Cu3TaAs2I2 (Cmm2), +1.5% biaxial strain in the (010) plane / DFT-PBEsol / hole mass (harmonic mean over directions) 0.418 m_e / energy relative to the unstrained cell 2.358 meV/atom / mean in-plane stress, positive in tension 1.090 GPa
HfSiC2 (No. 186) / DFT-PBE / hole mass (harmonic mean over directions) 1.206 m_e / shear modulus (Hill average) 36.20 GPa / Young's modulus (Hill average) 101.1 GPa / elastic constant C11 249.6 GPa / elastic constant C12 125.1 GPa
Cd5S4Se (No. 160), under 2 GPa pressure / DFT-PBE / hole mass (harmonic mean over directions) 0.327 m_e
SrCaGaTaO6 (No. 82), +2.4% biaxial strain parallel to (001) / DFT-PBEsol (remark: doubtful) / hole mass (harmonic mean over directions) 2.028 m_e
Ga3AlO6 (No. 146), +4.5% biaxial strain parallel to (0001) / DFT-PBE / hole mass (harmonic mean over directions) 1.565 m_e / energy relative to the unstrained cell 50.96 meV/atom / mean in-plane stress, positive in tension 17.79 GPa
W3MoO12 (No. 8) / DFT-r2SCAN (remark: doubtful) / hole mass (harmonic mean over directions) 1.688 m_e
GeHf5N8 (I-4) / DFT (LDA) / hole mass (harmonic mean over directions) 2.217 m_e
Ge4SSe2Te (No. 6), uniaxial strain ∥ [010]: +0.5% / rev-vdW-DF2 / hole mass (harmonic mean over directions) 0.505 m_e / energy relative to the unstrained cell 0.096 meV/atom / uniaxial stress, positive in tension 0.257 GPa
Cd2STe (No. 8) / PW91 / hole mass (harmonic mean over directions) 0.173 m_e
Sr2SnTiO6 (No. 25) / LAK (remark: doubtful) / hole mass (harmonic mean over directions) 1.146 m_e
SnGeSi2O8 (No. 143), +0.8% biaxial strain parallel to (0001) / GLLB-SC / hole mass (harmonic mean over directions) 3.460 m_e
Rb2Au2Hf2PN3 (No. 42) / DFT-PBEsol / hole mass (harmonic mean over directions) 0.394 m_e
HgCl (No. 139) / DFT-r2SCAN / hole mass (harmonic mean over directions) 1.230 m_e
Ga5AlN6 (R3), +0.5% uniaxial strain along [0001] / PBEsol+D3(BJ) / hole mass (harmonic mean over directions) 0.534 m_e
rock-salt LiBr (Fm-3m) / PBE+D3(BJ) (remark: doubtful) / hole mass (harmonic mean over directions) 1.010 m_e
SnO2, two-dimensional structure / vdW-DF2 / hole mass (harmonic mean over directions) 4.149 m_e
ZrSi4C5 (No. 156) / DFT-PBE / hole mass (harmonic mean over directions) 0.399 m_e
TiSiC2 (No. 186) / DFT-PBEsol / hole mass (harmonic mean over directions) 0.741 m_e
P4S5 (P21/m) / rev-vdW-DF2 (remark: doubtful) / hole mass (harmonic mean over directions) 1.712 m_e
Na3AuI4 (No. 166) / DFT-PBEsol / hole mass (harmonic mean over directions) 0.936 m_e
trigonal K2GeF6 / DFT-PBEsol (remark: doubtful) / hole mass (harmonic mean over directions) 6.397 m_e
M'-YTaO4 (P2/c), -2% uniaxial strain along [010] / DFT-PBE / hole mass (harmonic mean over directions) 1.918 m_e / energy relative to the unstrained cell 2.042 meV/atom / uniaxial stress, positive in tension -2.522 GPa
SrYZnTaO6 (No. 216), same cell size and shape as SrLaZnTaO6 / DFT-PBE (remark: doubtful) / hole mass (harmonic mean over directions) 0.722 m_e
TlAlF4 (No. 140), +0.75% biaxial strain parallel to (110) / DFT-PBE (remark: doubtful) / hole mass (harmonic mean over directions) 1.317 m_e